First-principles data

Task: estimate the LDA result for monoclinic BaSeS (Cc, no. 9).
Answer: electron band mass 0.25 m_0

Task: estimate the PBE result for monoclinic ScLaSi2O7 (C2, no. 5) (biaxially strained by -2% in the (001) plane).
Answer: electron band mass 2.36 m_0

Task: estimate the PBE result for orthorhombic SnHfCa2O6 (Amm2, no. 38).
Answer: electron band mass 0.37 m_0

Q: What does SCAN give for trigonal Cd3MgS2Se2 (P3m1, no. 156)?
A: The electron band mass is 0.15 m_0.

Task: estimate the PBE result for a 2D form of Mo2S3Se (under an in-plane biaxial strain of +2%).
Answer: electron band mass 0.44 m_0

Q: What does PBE+D3(BJ) give for rhombohedral MoWS4 (R3m, no. 160) (uniaxially strained by +1.5% along [1-100]) (remark: doubtful)?
A: The electron band mass is 0.67 m_0.

Q: What does PBEsol give for cubic cobalt sulfoantimonide (P2_13, no. 198) (biaxially strained by -2.4% in the (001) plane)?
A: The electron band mass is 4.53 m_0.

Q: What does GLLB-SC give for rhombohedral TiHfPb2O6 (R3m, no. 160) (+1.5% biaxial (11-20) strain at constant perpendicular cell length)?
A: The electron band mass is 1.49 m_0.

Task: estimate the r2SCAN result for rhombohedral Cu3TeS3Cl (R3m, no. 160).
Answer: electron band mass 0.65 m_0

Q: What does LAK give for monoclinic ScB5N6 (Cm, no. 8) (remark: doubtful)?
A: The electron band mass is 1.19 m_0.

Task: estimate the LDA result for rhombohedral AlBiO3 (R3m, no. 160).
Answer: electron band mass 0.25 m_0

Q: What does PBEsol+U give for tetragonal SnTiCa2O6 (P4/mmm, no. 123) (remark: doubtful)?
A: The electron band mass is 0.73 m_0.

Q: What does rev-vdW-DF2 give for orthorhombic AlBN2 (Pmm2, no. 25) (at 4.5 GPa)?
A: The electron band mass is 0.44 m_0.

Task: estimate the LDA result for Sr2ZrTiO6 (P4/mmm).
Answer: electron band mass 0.56 m_0

Q: What does PBE+D3(BJ) give for orthorhombic Zn3MgO4 (Amm2, no. 38)?
A: The electron band mass is 0.23 m_0.

Task: estimate the PBEsol result for CsCl-type caesium iodide (Pm-3m, no. 221).
Answer: electron band mass 0.28 m_0
In experiments on it, the electron mass is 0.96 m_e (CsCl type, polaron mass).